According to DD-RSH-CAM, PtRb$_{2}$Se$_{2}$ (Immm) (keeping the Rb$_{2}$PtS$_{2}$ lattice) has a calculated lowest direct bandgap of 3.475 eV.
According to r2SCAN meta-GGA, NbRh3 (Pm-3m) has a softest optical mode frequency at q = 0 (negative if unstable) of 147.5 cm^-1.